Formula  Symmetry  Case  Method  Result
Zr4CN  #109  -  DFT (r2SCAN)  ΔH_f -1.04 eV atom⁻¹
Ti3Pd7  #12  (31-1) surface  DFT (r2SCAN)  E_surf 2.03 J/m²
TaNb6Sb  #200  -  DFT-PBEsol  ρ 9.95 g/cm3; E_compound − E_competing phases -3 meV atom⁻¹; DOS at E_F 0.46 per eV per atom
NbMo2O8  C2/m  -  r2SCAN+rVV10  ρ 4.10 g/cm3; E_compound − E_competing phases 91 meV atom⁻¹; E_coh 6.07 eV atom⁻¹; DOS at E_F 0.29 per eV per atom
V2Sb  #139  (001) surface  DFT (r2SCAN)  work function 4.26 eV
Zr5NbC5  #12  single nitrogen impurity atom  DFT (r2SCAN)  E_sol(N_C) -3.27 eV; ΔH_sol(N on C site) at saturation 0.35 eV; misfit volume of substitutional nitrogen on the carbon sublattice -1.7 Å³
Ba3CaPb2O8  Pm  -  DFT (r2SCAN)  clamped-ion permittivity ε_∞ computed with the r2SCAN functional 4.47
TiNbBe4  #216  -  DFT (r2SCAN)  ρ 4.32 g/cm3; E_compound − E_competing phases 31 meV atom⁻¹; E_coh 4.60 eV atom⁻¹; DOS at E_F 0.24 per eV per atom